transition-state theory on HSE06-D3(BJ)//r²SCAN+rVV10 run on (2×1)-reconstructed Si(100) carrying one Br on every dimer atom, etch step (*Si)2(*SiBr)SiBr + Cl(g) → (*Si)2SiBrCl + *SiBr• (Cl• breaking the Si-Si dimer bond), 1.18 nm² surface cell (remark: this method missed its lab check on barriers; a barrierless path may exist; semilocal DFT tends to lower or remove radicals' barriers) finished: log10 of the surface reaction rate constant in s⁻¹ at 25 °C, from the adsorbed state = 5.2, log10 of the surface reaction rate constant in s⁻¹ at 250 °C, from the adsorbed state = 8.3, log10 of the surface reaction rate constant in s⁻¹ at 600 °C, from the adsorbed state = 10.0
RPBE on rescaled r²SCAN geometries run on Si1 Ta2 in I4/mcm, isolated 0.39 nm thick (101) slab, 6 atomic layers thick, Ta surface and Si subsurface layers on each side, 0.34 Å apart before relaxation (remark: not checked against measurements) finished: excess energy with respect to bulk at 0 K = 1.182 eV/atom, effective surface energy γ_eff at 0 K (excess energy per nominal area) = 2.27 J/m2
hybrid DFT (HSE06) run on rhombohedral LaAlO3 in R-3c, point defect In_La (remark: r2SCAN misplaces the host's 4f levels; the host's gap may be too narrow) finished: ε(0/−2) − Ev = 3.56 eV, Ec − ε(0/−2) = 1.92 eV
PBEsol on r²SCAN geometries run on N5 Ta4 in I4/m, point defect Mn_N, lowest of the nonequivalent sites, elemental-reference or zero-vacancy-energy bounds for the rich limits, equilibrium with other compounds disregarded (remark: not checked against measurements) finished: solution energy of Mn under Ta-rich conditions, relative to bulk Mn = 0.96 eV, solution energy of Mn under N-rich conditions, relative to bulk Mn = 3.23 eV
LAK on r²SCAN geometries run on amorphous In-Ga-O with In:Ga = 1:1, O atom (neighbours Ga at 1.88 Å (which has 4 O), In at 2.10 Å (6 O), In at 2.13 Å (4 O); 3.15 Å from the defect) at an O vacancy holding one H (charge -1; as H on metal; the missing O was bonded to 2 In and 2 Ga; nearest metals Ga at 2.3 Å, In at 2.3 Å, Ga at 2.5 Å, In at 2.7 Å and Ga at 2.8 Å) (remark: such values missed their lab check; a learned potential made the glass; it may ionize in a larger cell; metals trap two of the electrons, and in HSE06 such forms are almost never as stable as charge +1) finished: C_Q(¹⁷O) = 3.97 MHz, EFG asymmetry parameter η = 0.60
hybrid DFT (HSE06) run on monoclinic HfO2, Sn_Hf–Sn_Hf, charge -1, spin 1/2, about C1 symmetry, nucleus: Sn with 6 O at 2.03 to 2.21 Å, part of the defect, 4.0 Å from the atom with the most spin (remark: this charge is never the stable one; the isotropic part lacks core polarization) finished: principal ¹¹⁹Sn hyperfine coupling constant of smallest magnitude = -643 MHz, ¹¹⁹Sn HFC tensor principal value (second largest in magnitude) = -643 MHz, principal ¹¹⁹Sn hyperfine coupling constant of largest magnitude = -665 MHz
ωB97M-V//ωB97X-D3(BJ) run on gas-phase oxidative addition of HF to PtCl2(CO)2 to form PtHCl2F(CO)2 (remark: this method missed its lab check on activation energies; a far lower saddle may exist) finished: enthalpy of the singlet transition state relative to the separated reactants at 298 K = 301.8 kJ mol⁻¹
DFT (r2SCAN) run on VAl3 in I4/mmm, cleavage on the (100) plane, D022 structure, cut between atomic planes 1.87 Å apart, with V and Al outermost on both sides (remark: r2SCAN probably overstates the clean faces' magnetism) finished: decohesion energy without relaxation at a separation of 1.05 Å beyond the equilibrium interplanar spacing = 2.308 J/m2, decohesion energy without relaxation at a separation of 1.4 Å beyond the equilibrium interplanar spacing = 2.995 J/m2, decohesion energy without relaxation at a separation of 1.9 Å beyond the equilibrium interplanar spacing = 3.580 J/m2, decohesion energy without relaxation at a separation of 2.6 Å beyond the equilibrium interplanar spacing = 3.896 J/m2, decohesion energy without relaxation at a separation of 3.6 Å beyond the equilibrium interplanar spacing = 4.052 J/m2, unrelaxed cleavage energy at full separation = 4.116 J/m2
r²SCAN-D4//ωB97X-D3(BJ) run on the gas-phase dissociative ionization e⁻ + Te(OH)(OtBu) → Te(OH)⁺ + OtBu + 2 e⁻ (remark: not checked against measurements) finished: thermodynamic threshold (T = 0 K) = 10.85 eV
HSE06 on r²SCAN geometries run on amorphous InGaZnO_x (In/Ga/Zn molar ratio 1/3/6), O atom (bonded to 4 Zn; 3.48 Å from the defect) at interstitial H (charge -1; as H on metal; nearest metals Zn at 1.6 Å, Zn at 1.8 Å, Ga at 2.5 Å, Zn at 3.1 Å and Zn at 3.3 Å) (remark: such values missed their lab check; a learned potential made the glass; usually not the lowest form at this charge) finished: C_Q(¹⁷O) = 1.06 MHz
r²SCAN ΔSCF on r²SCAN+rVV10 geometries run on bare Cu(111) surface, Ni atom (bonded to 4 C, and to 3 Cu of the surface) of intact adsorbed Ni(CO)4, surface concentration Γ = 1.14 nm⁻² (remark: its lab check passed, but had no case like this; its calibration, in a metal, may not carry over; less sure for a transition metal in a compound) finished: Ni 2p3/2 core-level binding energy (CLBE, Fermi-level reference, aligned to one measured peak) = 854.27 eV
optB88-vdW on rev-vdW-DF2 geometries run on bare monoclinic WO3(001), ordered monolayer of the carboxylic acid C8H8O2 (R-COOH → RCOO* + H*, R = benzyl, H* on a surface anion) (remark: not checked against measurements; a small difference, which magnifies errors; at one density or more, protons moved, so the layer isn't quite the equation's product) finished: grafting energy per additional molecule between grafting densities of 1.84 and 3.69 nm⁻² (negative = favourable) = -2.0 eV